Computed values

[LAK on r²SCAN geometries] a-InGaZnO4 obtained at a quenching rate of 3 K ps⁻¹, O atom (bonded to 4 Zn; 2.60 Å from the defect) at interstitial H (charge +1; as a hydroxyl; nearest metals Zn at 2.3 Å, Ga at 2.4 Å, Zn at 2.4 Å, In at 2.6 Å and Zn at 2.7 Å) (remark: such values missed their lab check; a learned potential made the glass; the sign means little, as η is near 1): ¹⁷O QCC (C_Q) = -1.51 MHz